Simulation summary

fluorinated monoclinic HfO₂(1̄11) with a surface F density of 18.3 × 10¹⁴ cm⁻², surface Hf atom (bonded to 4 F and O, and to 2 N of the adsorbate; 0.1 Å below the adsorbate-free surface's top heavy atom) beside intact adsorbed SiH(NMe2)3, coverage 0.76 per nm²; r2SCAN ΔSCF on r2SCAN+rVV10 geometries (remark: its lab check passed, but had no case like this; the surface is metastable, as it has a lower form; a bond of the surface opens; less sure for a transition metal in a compound); Hf 4f7/2 binding energy shift relative to the substrate peak: 1.08 eV; initial-state contribution to the Hf 4f7/2 core-level shift relative to the substrate peak: 0.73 eV; final-state (screening) contribution to the Hf 4f7/2 binding energy shift from the substrate line: 0.35 eV
hydroxylated wurtzite ZnO(0001), with 5.6 bridging OH per nm², Hf atom (bonded to 4 N, and to 2 O of the surface) of intact adsorbed Hf(NMe2)4, coverage 0.92 per nm²; r2SCAN ΔSCF on r2SCAN+rVV10 geometries (remark: not checked against measurements; the slab has an unscreened polarization field; a bond of the surface opens; less sure for a transition metal in a compound); XPS chemical shift of Hf 4f7/2 with respect to Hf bonded to 4 N in TDMAHf vapor: -1.64 eV; Hf 4f7/2 initial-state shift vs. Hf bonded to 4 N in gas-phase Hf(NMe2)4: -0.66 eV; screening contribution to the Hf 4f7/2 binding-energy shift relative to gas-phase tetrakis(dimethylamido)hafnium (Hf bonded to 4 N): -0.98 eV
bare Si0.5Ge0.5(100), with buckled dimers (p(2×2)), Hf atom (bonded to 4 N, and to 2 Ge of the surface) of intact adsorbed Hf(NMe2)4, coverage 0.82 per nm²; HSE06 ΔSCF on r2SCAN+rVV10 geometries (remark: not checked against measurements; one random arrangement of the alloy; a bond of the surface opens; less sure, as electrons probably drifted into a level that the hole pulls down; less sure for a transition metal in a compound); XPS chemical shift of Hf 4f7/2 with respect to Hf bonded to 4 N in TDMAHf vapor: 0.62 eV
pristine bixbyite-type In₂O₃(111), Hf atom (bonded to 4 N, and to O of the surface) of intact adsorbed Hf(NEtMe)4, coverage 0.56 per nm²; PBEsol ΔSCF on r2SCAN+rVV10 geometries (remark: not checked against measurements; less sure for a transition metal in a compound); Hf 4f7/2 core-level shift with respect to Hf bound to 4 N in gas-phase TEMAH: 0.74 eV
β-Si3N4(0001) with 6.0 F and 6.0 NH per nm², Hf atom (bonded to 4 Br, and to F of the surface) of intact adsorbed HfBr4, coverage 0.67 per nm²; r2SCAN ΔSCF on r2SCAN+rVV10 geometries (remark: not checked against measurements; less sure for a transition metal in a compound); ΔEB(Hf 4f7/2) relative to Hf bound to 4 Br in HfBr₄(g): -1.01 eV; ΔBE_initial(Hf 4f7/2) vs. Hf bonded to 4 Br in HfBr₄(g): -0.19 eV; electronic relaxation part of the hafnium 4f7/2 XPS shift, referenced to Hf attached to 4 Br in HfBr₄ vapour: -0.82 eV
H-covered Ru(0001) (θ = 1 ML, fcc sites), Hf atom (in C8H21HfO4; bonded to 4 O, and to 3 Ru of the surface) of reacted Hf(OEt)4 (turned into C8H21HfO4 (with H from the slab, on Ru)), coverage 0.63 per nm²; r2SCAN ΔSCF on r2SCAN+rVV10 geometries (remark: not checked against measurements; other products may be lower; less sure for a transition metal in a compound); core-level Hf 4f7/2 binding-energy shift (relative to Hf bonded to 4 O in gaseous Hf(OEt)4, after adding the adsorbate-free surface's work function): -0.82 eV; initial-state part of the Hf 4f7/2 shift (relative to Hf bonded to 4 O in gaseous Hf(OEt)4, after adding the adsorbate-free surface's work function): 1.38 eV; final-state (screening) part of the Hf 4f7/2 shift (relative to Hf bonded to 4 O in gaseous Hf(OEt)4, after adding the adsorbate-free surface's work function): -2.20 eV
bare Ge(100), with buckled dimers (p(2×2)), Hf atom (bonded to 4 I, and to Ge of the surface) of intact adsorbed HfI4, coverage 0.78 per nm²; r2SCAN ΔSCF on r2SCAN+rVV10 geometries (remark: not checked against measurements; less sure, as electrons probably drifted into a level that the hole pulls down; less sure for a transition metal in a compound); ΔEB(Hf 4f7/2) relative to Hf bound to 4 I in HfI₄(g): -1.80 eV; electronic relaxation part of the hafnium 4f7/2 XPS shift, referenced to Hf attached to 4 I in HfI₄ vapour: -2.04 eV
hydroxyl-covered hexagonal La₂O₃(0001) bearing 10.0 OH groups per square nanometer, Hf atom (in C7H12HfNO; bonded to O, N and 5 C, and to 3 O of the surface) of the adsorbed product of the step O-Hf(C5H5)(NMe2)2* + H2O → O-Hf(C5H5)(NMe2)(OH)* + HNMe2 (earlier: HfCp(NMe2)3 binds at O-H and loses NMe2 as HNMe2), coverage 0.83 per nm²; HSE06 ΔSCF on r2SCAN+rVV10 geometries (remark: not checked against measurements; one of several forms of this termination; the surface is metastable, as it has a lower form; the product may have lower forms; a little less sure, as it converged slowly; less sure for a transition metal in a compound); Hf 4f7/2 core-electron binding energy shift (ΔCEBE) from Hf attached to 3 N and 5 C in gaseous (C5H5)Hf[N(CH3)2]3: -0.68 eV